BO2N, sheet, +1% uniaxial strain in its plane, at right angles to a shortest lattice vector, other dimensions held; PBE0@PBE (remark: doubtful); electron affinity χ: 5.82 eV
Ge2SSe, 2D sheet; GGA-PBE (remark: doubtful: it relaxed to a cell whose proportions differ from the given one's by over 8%); electron affinity χ: 3.34 eV
Hf2SSe3, 2D sheet; r2SCAN+rVV10; electron affinity χ: 4.96 eV
Sb4Ga2Se6Te3, 2D sheet, in-plane ε_xx = ε_yy = +4%; GGA-PBE (remark: doubtful); electron affinity χ: 4.43 eV
tin(IV) sulfide, 2D sheet; GGA-PBE; electron affinity χ: 5.65 eV
NbWReS6, 2D sheet, uniaxial strain of -1% in the sheet plane, transverse to the shortest primitive vector; LDA; electron affinity χ: 4.71 eV
Bi2Te2Se, 2D sheet, in-plane ε_xx = ε_yy = +2%; GGA-PBE; electron affinity χ: 4.89 eV
molybdenum ditelluride, 2D sheet; GGA-PBE; electron affinity χ: 3.81 eV
MoSeTe, 2D sheet; GGA-PBEsol (remark: doubtful); electron affinity χ: 4.15 eV
tungsten telluride, 2D sheet, in-plane ε_xx = ε_yy = +3%; GGA-PBE; electron affinity χ: 3.51 eV
SnGePCl, 2D sheet, in-plane ε_xx = ε_yy = +0.75%; rev-vdW-DF2; electron affinity χ: 4.67 eV
platinum diselenide, 2D sheet; LDA; electron affinity χ: 4.56 eV
NbReS4, 2D sheet, in-plane ε_xx = ε_yy = +2.4%; LDA; electron affinity χ: 5.09 eV
tin monoselenide, 2D sheet, in-plane ε_xx = ε_yy = -2%; revPBE (remark: doubtful: the cell's symmetry or starting geometry may have kept it from a lower structure); electron affinity χ: 3.54 eV
SnSeTe, 2D sheet; r²SCAN; electron affinity χ: 5.24 eV
WMoS4, 2D sheet, uniaxial strain of +2% in the sheet plane, transverse to the shortest primitive vector; vdW-DF-cx; electron affinity χ: 4.39 eV
Bi2As2SeTe2S3, sheet, on the lattice of Bi2Sb2SeTe2S3; PBE+D4; electron affinity χ: 4.99 eV
GeS, sheet; GGA-PBE; electron affinity χ: 3.34 eV
BiSb3Te6, 2D sheet; GGA-PBE; electron affinity χ: 4.42 eV
Sb2Te2Se, 2D sheet; HSE; electron affinity χ: 3.95 eV
indium monoselenide, 2D sheet; SCAN; electron affinity χ: 4.51 eV
stannous oxide, 2D sheet; PBEsol+D3; electron affinity χ: 2.57 eV
VReSe4, 2D sheet; r²SCAN; electron affinity χ: 4.29 eV
Hf4SeS7, 2D sheet; r²SCAN; electron affinity χ: 5.13 eV